First-principles data

- tetragonal PdMnNb2 (space group P4/mmm), Pt dopant on a Pd site, 1/8 substitution: optB88-vdW density of states within about 0.4 eV of the Fermi level 0.823 states/eV per atom
- triclinic Ge3Si11C2 (space group P1): HSEsol density of states within about 0.4 eV of the Fermi level 0.055 states/eV per atom